r2SCAN+rVV10 gives an I atom (in H2IO3Si; bonded to Si; accepting an H bond from O) of the adsorbed product of the step O-SiH2I* + O3 → O-SiHI(OOOH)* (earlier: SiH2I2 binds at O-H and loses I as HI) on (101) face of alpha-cristobalite SiO₂ carrying 4.9 hydroxyls per square nanometre as single silanols (areal coverage of 0.61 per square nanometer) (remark: the product may have lower forms) an internuclear distance of the iodine-silicon bond of 2.45 angstrom, a H-bond distance as acceptor, measured to the H on the donor O of 2.80 angstrom and a height along the surface normal, measured from the adsorbate-free slab's topmost heavy atom of 2.5 angstrom.